Calculated properties

When the reaction O-H* + InCp → O-In* + CpH (InCp = (cyclopentadienyl)indium) at a full inhibitor layer of (dimethylamino)trimethylsilane (bound by SiMe3(NMe2) + H* → SiC3H9* + C2H7N; 2.5 per nm²), less one molecule per cell, on amorphous HfO2 surface bearing 6.7 OH groups per nm² (1.19 nm² slab cell, gas phase at 10 Pa) is calculated with transition-state theory on ωB97M-V//r²SCAN+rVV10 (remark: not checked against measurements; one patch of a glass that a learned potential made; with estimated vibrations), the log10 of the site-normalized net reaction rate in s⁻¹ at 150 °C, with competing channels neglected is -1.5, the log10 of the site-normalized net reaction rate in s⁻¹ at 250 °C, with competing channels neglected is -1.1 and the log10 of the site-normalized net reaction rate in s⁻¹ at 350 °C, with competing channels neglected is -0.8.
We ran transition-state theory on optB88-vdW//r²SCAN+rVV10 on the reaction [C7H8N]* + MoCl5 → Cl* + [C7H8N]MoCl4 at a full inhibitor layer of p-toluidine (bound by toluidine → C7H8N* + ½ H2; 5.6 per nm²) on pristine (100) surface of TiN (1.78 nm² slab cell, gas phase at 10 Pa) (remark: not checked against measurements; from a constrained structure, not a true saddle; the adsorbed precursor is ionized, so this holds only at about one per cell; the final products' energy is unknown; with estimated vibrations) and found that its log10 of the site-normalized net reaction rate in s⁻¹ at 250 °C, with competing channels neglected is -69.7, its log10 of the site-normalized net reaction rate in s⁻¹ at 400 °C, with competing channels neglected is -54.6 and its log10 of the site-normalized net reaction rate in s⁻¹ at 550 °C, with competing channels neglected is -45.1.
When the reaction MoOCl4 → MoOCl4(Cl)* (in which the surface's Si-Cl bond parts, with what it took from the surface in brackets) on low-cristobalite SiO2(101) carrying 4.9 surface-bound Cl per nm² (1.63 nm² slab cell, gas phase at 10 Pa) is calculated with transition-state theory on rev-vdW-DF2//r²SCAN+rVV10 (remark: this method missed its lab check on sticking probabilities; the product can fall back, so it assumes a further step that takes 1 s), the log10 of the site-normalized net reaction rate in s⁻¹ at 150 °C, with competing channels neglected is -13.4, the log10 of the site-normalized net reaction rate in s⁻¹ at 250 °C, with competing channels neglected is -13.1, the log10 of the site-normalized net reaction rate in s⁻¹ at 350 °C, with competing channels neglected is -13.1 and the log10 of the site-normalized net reaction rate in s⁻¹ at 450 °C, with competing channels neglected is -13.2.
When the reaction TaCl5 → TaCl4* + Cl* at a full inhibitor layer of aniline (bound by aniline → C6H6N* + ½ H2; 2.7 per nm²), less one molecule per cell, on clean (110) facet of W (1.48 nm² slab cell, gas phase at 10 Pa) is calculated with transition-state theory on optB88-vdW//r²SCAN+rVV10 (remark: not checked against measurements; the product can fall back, so it assumes a further step that takes 1 s; with estimated vibrations), the log10 of the site-normalized net reaction rate in s⁻¹ at 250 °C, with competing channels neglected is -6.0, the log10 of the site-normalized net reaction rate in s⁻¹ at 400 °C, with competing channels neglected is -4.7 and the log10 of the site-normalized net reaction rate in s⁻¹ at 550 °C, with competing channels neglected is -3.8.